First-principles data

compound; symmetry; system; functional; remark; calculated band gap [eV]; expt.
wurtzite-derived ZnTiN2; -; -; HSE06 hybrid DFT; -; 3.60; -
KAgSe; P63/mmc, No. 194; -; r2SCAN meta-GGA; -; 0.56; -
AgAsS2; Cc, No. 9; -; DFT (PBE); -; 0.49; AgAsS2 (phase not stated): band gap = 2.11 eV (295 K, indirect, polarization parallel to crystal axis, indirect absorption edge)
PbPdBr6; R-3, No. 148; -; HSE06 hybrid DFT; -; 1.20; -
Dy2RhAu; Fm-3m, No. 225; -; r2SCAN meta-GGA; 4f levels left out; 0.00; -
Sr3La2Hf3O12; P1, No. 1; -; HSE06 hybrid DFT; -; 5.26; -
CuV2O6; P-1, No. 2; -; DFT (PBE); -; 0.80; -
Rb3TlF6; I4/mmm; -; HSE06 hybrid DFT; -; 4.92; -
Cs2AcBr5; P21/m, No. 11; -; HSE06 hybrid DFT; -; 5.49; -
KAcF4; P4/mmm, No. 123; -; GW (G₀W₀@r2SCAN); -; 10.50; -
CsIrS2; R-3m, No. 166; start: r²SCAN; GW (G₀W₀@r2SCAN); -; 2.09; -
Fe3CuN; Pm-3m, No. 221; -; r2SCAN meta-GGA; -; 0.00; -